Compound & Symmetry & System & Method & Volume per atom [Å^3/atom] \\
\hline
ordered Ge$_{0.25}$Si$_{0.75}$O$_{2}$ & C2 & - & LDA & 14 \\
ordered Ga$_{0.2}$Al$_{0.8}$P & I$\bar{4}$m2 & - & GGA-PBE & 21 \\
IrCoNi$_{2}$Al$_{4}$ & Pmmm & - & GGA-PBEsol & 12 \\
In$_{3}$P$_{2}$As & Imm2 & - & MACE-MPA-0 (machine-learned potential) & 28 \\
antifluorite Mg2Ge & Fm-3m & at 2 GPa & PET-OMAD-S (machine-learned potential) & 21 \\
VCo$_{2}$NiSi$_{8}$ & P4/mmm & at a pressure of 4 GPa & LDA & 13 \\
TlLuS$_{2}$ & R$\bar{3}$m & - & GGA-PBE & 26 \\
TlGaS2 & P-6m2 & - & PBE+D3(BJ) & 24 \\